1. PbGe₃ in P-4m2, #115: r²SCAN (remark: metallic, and in good metals electrons carry most of the heat; the lattice part leaves out scattering by electrons, so may be too high) wavenumber of the lowest-lying optical phonon at the Brillouin zone centre (negative if imaginary) 48.24 cm^-1, direction-averaged lattice contribution to the thermal conductivity at 300 K 16.17 W/(m K), κ_ph(300 K) perpendicular to the c axis 17.33 W/(m K), κ_ph ∥ c at 300 K 13.84 W/(m K), direction-averaged lattice contribution to the thermal conductivity at 300 K with every element isotopically pure 16.76 W/(m K)
2. Mg2Hg2S3Se in P3m1: PBEsol+D3 wavenumber of the lowest-lying optical phonon at the Brillouin zone centre (negative if imaginary) 15.97 cm^-1
3. CaCdZn₂S₄ in Amm2, #38: r²SCAN wavenumber of the lowest-lying optical phonon at the Brillouin zone centre (negative if imaginary) 48.54 cm^-1, average ε_∞ 5.015, directionally averaged long-wavelength refractive index 2.239
4. chalcopyrite AgInTe₂, at 1 gigapascals: r²SCAN wavenumber of the lowest-lying optical phonon at the Brillouin zone centre (negative if imaginary) 26.09 cm^-1
5. L12-ordered Ni₃Co, (001)-plane biaxial strain: +0.8%: GGA-PBEsol wavenumber of the lowest-lying optical phonon at the Brillouin zone centre (negative if imaginary) 202.9 cm^-1
6. Ga₂SSe₂ in Cm, #8: SevenNet-0 (machine-learned potential) wavenumber of the lowest-lying optical phonon at the Brillouin zone centre (negative if imaginary) 37.26 cm^-1
7. Zn₃IrSn₈ in Pm-3m, #221: r²SCAN wavenumber of the lowest-lying optical phonon at the Brillouin zone centre (negative if imaginary) 50.81 cm^-1
8. RbK₂LaBr₆ in R3, #146, (0001)-plane biaxial strain: +0.5%: r²SCAN wavenumber of the lowest-lying optical phonon at the Brillouin zone centre (negative if imaginary) 36.41 cm^-1, average ε_∞ 2.545, directionally averaged long-wavelength refractive index 1.595, optical birefringence (extraordinary minus ordinary) -0.003
9. Sr₂ZnO₂Cl₂ in I4/mmm, #139: BLYP wavenumber of the lowest-lying optical phonon at the Brillouin zone centre (negative if imaginary) 83.31 cm^-1
10. BeHg3S4 in P-43m: PET-OMat-S (machine-learned potential) wavenumber of the lowest-lying optical phonon at the Brillouin zone centre (negative if imaginary) 31.50 cm^-1, direction-averaged lattice contribution to the thermal conductivity at 300 K 1.026 W/(m K), direction-averaged lattice contribution to the thermal conductivity at 300 K with every element isotopically pure 1.028 W/(m K)
11. KAgO₂ in C2/c, #15: r²SCAN wavenumber of the lowest-lying optical phonon at the Brillouin zone centre (negative if imaginary) 98.52 cm^-1, average ε_∞ 3.771, directionally averaged long-wavelength refractive index 1.942
12. Y₃LuCo₄ in Cm, #8: PET-MAD-S 1.6 (machine-learned potential) wavenumber of the lowest-lying optical phonon at the Brillouin zone centre (negative if imaginary) 86.26 cm^-1
13. Sc₃In₂N₅ in R-3m, #166: BEEF-vdW wavenumber of the lowest-lying optical phonon at the Brillouin zone centre (negative if imaginary) 80.87 cm^-1
14. AgZnVO₄ in I-4, #82, (100)-plane biaxial strain: +1.6%: GGA-PBEsol wavenumber of the lowest-lying optical phonon at the Brillouin zone centre (negative if imaginary) 56.44 cm^-1
15. InGa3Te3Se in P3m1, +1.5% biaxial strain in the (0001) plane: rVV10 wavenumber of the lowest-lying optical phonon at the Brillouin zone centre (negative if imaginary) 16.58 cm^-1
16. delafossite YCuO2 in R-3m, -1% biaxial strain in the (11-20) plane: r²SCAN wavenumber of the lowest-lying optical phonon at the Brillouin zone centre (negative if imaginary) 125.3 cm^-1, average ε_∞ 4.665, directionally averaged long-wavelength refractive index 2.160